Calculated properties

Task: estimate the PBEsol on r2SCAN+rVV10 geometries result for a free-standing (001) film of 6 cation layers cut from monoclinic (P21/c) HfO2 (with 1 HCl taken up on each face per 26 Å² cell) (remark: not checked against measurements).
Answer: specific surface energy (mean of both faces, relative to the crystal and free HCl at 0 K) 0.50 J/m², E − E_ref (ref.: bulk monoclinic P21/c with isolated HCl at 0 K) 138.0 meV per cation and binding energy per adsorbed HCl relative to the pristine film (negative for favorable binding) -1.968 eV

Task: estimate the LDA on r2SCAN+rVV10 geometries result for a free-standing (010) slab of polar orthorhombic (Pca21) Hf0.5Zr0.5O2 with 6 cation layers (polar axis c, Hf and Zr in alternate planes, with 1 × (3 O replaced by 2 N) on each face per 27 Å² cell) (remark: not checked against measurements).
Answer: specific surface energy (mean of both faces, relative to the crystal and free NH3 and H2O at 0 K) 5.01 J/m², E_form referenced to monoclinic P21/c bulk and free molecular NH3 and H2O at 0 K 1428.7 meV per cation, parent bulk phase energy with the monoclinic (P21/c) bulk set to zero 43.3 meV per cation, net energy cost per swap of 3 O in the bare film for 2 N, supplied by NH3 with loss of H2O (negative if downhill) 4.956 eV and absolute vacuum-level difference between the two surfaces 1.25 eV